Relaxed structures from a DFT study of the aqueous cleavage of the B-O bond of B(OH)2-OSi(OH)3 (a cluster model of borosilicate glass) by OH⁻; 6 further explicit waters

They can include metastable forms and fragments. Learned potentials proposed many of the starting structures.

The reactants' complex (1 B, 18 H, 13 O and 1 Si atoms, charge -1, singlet), relaxed in B3LYP-D4 in a continuum of water:
33
pbc="F F F"
O -1.154 0.106 -1.628
Si -0.216 0.58 -0.354
O -0.012 2.208 -0.545
O 1.144 -0.237 -0.216
O -1.117 0.406 1.012
B -2.401 0.396 1.501
O -3.091 1.552 1.756
O -3.032 -0.785 1.793
O -1.458 -2.907 1.098
O 3.518 0.831 -0.46
O 1.506 -2.32 -1.825
O 1.047 -2.083 1.674
O -1.258 -2.643 -1.676
O -1.596 3.728 1.046
O 2.375 3.079 -1.449
H -1.284 -0.873 -1.7
H 0.852 2.556 -0.893
H 1.128 -1.37 0.968
H -2.58 2.366 1.519
H -2.479 -1.573 1.569
H -1.65 -3.765 1.504
H 3.889 0.935 0.428
H 2.613 0.405 -0.324
H 1.406 -1.499 -1.258
H 1.78 -1.996 -2.695
H -0.522 -2.682 1.359
H 1.726 -2.737 1.453
H -0.28 -2.675 -1.8
H -1.383 -2.824 -0.716
H -2.086 4.352 0.49
H -0.979 3.261 0.427
H 2.915 2.332 -1.077
H 2.679 3.872 -0.982

The products' complex (1 B, 18 H, 13 O and 1 Si atoms, charge -1, singlet), relaxed in B3LYP-D4 in a continuum of water:
33
pbc="F F F"
O -0.754 -2.565 -0.545
Si 0.482 -1.534 -0.232
O 0.722 -0.656 -1.622
O 1.854 -2.476 -0.127
O 0.266 -0.596 1.04
B -2.311 1.429 -1.792
O -1.597 0.487 -2.475
O -1.878 2.151 -0.711
O -3.593 1.652 -2.259
O -3.276 -1.667 -0.06
O 3.964 -0.623 0.48
O -2.223 0.225 1.57
O 2.317 -0.212 2.69
O 0.588 1.937 0.359
O 2.718 1.191 -1.248
H -1.683 -2.263 -0.375
H 1.464 0.001 -1.593
H 1.903 -3.096 0.616
H -0.721 0.212 -2.114
H -0.934 2.047 -0.425
H -4.051 2.346 -1.763
H -3.01 -0.968 0.594
H -3.811 -2.299 0.443
H 3.414 -1.367 0.16
H 3.518 -0.387 1.328
H -2.297 1.007 0.995
H -1.285 -0.093 1.416
H 2.239 0.704 2.995
H 1.515 -0.361 2.107
H 0.487 0.991 0.691
H 0.618 2.496 1.149
H 2.093 1.655 -0.647
H 3.263 0.631 -0.646

An intermediate (1 B, 18 H, 13 O and 1 Si atoms, charge -1, singlet), relaxed in B3LYP-D4 in a continuum of water:
33
pbc="F F F"
O 1.788 -1.76 -1.237
Si 1.139 -1.088 0.104
O 2.32 -0.934 1.227
O 0.038 -2.136 0.739
O 0.49 0.367 -0.206
B -0.397 0.906 -1.274
O 0.4 1.701 -2.235
O -1.073 -0.157 -2.041
O -1.402 1.715 -0.573
O 2.306 0.042 -3.187
O 1.388 0.468 3.394
O -2.358 -1.917 -0.512
O 1.224 2.45 1.428
O -2.812 0.265 1.263
O -1.023 -0.868 3.064
H 2.029 -1.146 -1.981
H 2.066 -0.474 2.069
H -0.843 -2.19 0.289
H 1.613 0.706 -2.916
H -0.473 -0.585 -2.668
H -1.992 2.149 -1.205
H -0.624 -1.471 2.403
H 2.042 -0.258 -4.069
H 0.482 0.075 3.372
H 0.869 2.411 -1.773
H -1.964 -1.295 -1.187
H -2.795 -2.624 -1.008
H 0.989 1.731 0.791
H 2.122 2.717 1.181
H -2.889 -0.565 0.752
H -2.311 0.852 0.64
H 1.319 1.278 2.839
H -1.674 -0.363 2.518

An intermediate (1 B, 18 H, 13 O and 1 Si atoms, charge -1, singlet), relaxed in B3LYP-D4 in a continuum of water:
33
pbc="F F F"
O -0.925 1.029 -2.929
Si -0.362 0.907 -1.366
O 0.038 2.446 -0.908
O 0.881 -0.095 -1.231
O -1.703 0.411 -0.586
B -2.079 0.077 0.759
O -3.516 -0.09 0.798
O -1.55 0.973 1.795
O -1.447 -1.307 1.164
O 3.341 0.801 -1.012
O 0.395 -2.535 -2.077
O 1.136 -1.215 1.14
O -1.841 -3.111 -0.685
O 0.995 1.101 2.662
O 2.231 2.646 0.728
H -0.276 1.32 -3.586
H 0.817 2.55 -0.306
H 1.13 -0.779 0.233
H -3.822 -0.228 1.705
H -1.822 1.883 1.613
H -0.425 -1.293 1.219
H 3.851 0.081 -0.614
H 2.413 0.428 -1.139
H 0.298 -2.506 -3.04
H 0.598 -1.586 -1.798
H -1.665 -2.013 0.472
H 1.3 -0.476 1.765
H -2.617 -2.898 -1.225
H -1.054 -2.928 -1.27
H 0.034 1.074 2.401
H 1.015 1.204 3.624
H 1.878 2.131 1.489
H 2.756 1.997 0.202
